{"formula": "substitutional Mg on the Si sublattice at the (211) twin boundary in C11b WSi₂", "case": "A = 0.85 nm² per solute", "xc": "r2SCAN", "remark": "not checked against measurements", "segregation energy at the most stable site, relative to a substitutional site in bulk WSi₂ (negative = favorable segregation) [eV]": -1.20}